Calculated properties

HfTi2ZrSe7Te, sheet by MACE-MPA-0 (machine-learned potential) -> energy of mixing from Hf3ZrSe7Te and Ti3ZrSe7Te as such sheets 5.655 meV/atom